## ordered InSe<sub>0.75</sub>S<sub>0.25</sub> (space group Cm, No. 8)
r2SCAN+D3(BJ) results
mean distance d<sub>avg</sub> of the 4 nearest atoms from the In site: 2.657 Å

## In<sub>5</sub>AlP<sub>6</sub> (space group Cm, No. 8)
DFT (PBE) results
mean distance d<sub>avg</sub> of the 4 nearest atoms from the In site: 2.573 Å

## In<sub>5</sub>BP<sub>6</sub> (space group Cm, No. 8)
DFT (PBEsol) results
mean distance d<sub>avg</sub> of the 4 nearest atoms from the In site: 2.542 Å

## In<sub>3</sub>Al<sub>3</sub>As<sub>3</sub>Bi<sub>2</sub>Sb (space group Cm, No. 8)
DFT (PBE) results
mean distance d<sub>avg</sub> of the 4 nearest atoms from the In site: 2.789 Å

## In<sub>8</sub>Te<sub>2</sub>Se<sub>5</sub>S (space group Pm, No. 6)
PBE+D3(BJ) results
mean distance d<sub>avg</sub> of the 4 nearest atoms from the In site: 2.721 Å

## ordered In<sub>0.125</sub>Al<sub>0.875</sub>N (space group Pm, No. 6)
DFT (PBEsol) results
mean distance d<sub>avg</sub> of the 4 nearest atoms from the In site: 2.108 Å

## InB<sub>3</sub>N<sub>4</sub> (space group Pm, No. 6)
rev-vdW-DF2 results
mean distance d<sub>avg</sub> of the 4 nearest atoms from the In site: 2.149 Å

## In8P7As (space group Cm)
DFT (PBEsol) results
mean distance d<sub>avg</sub> of the 4 nearest atoms from the In site: 2.633 Å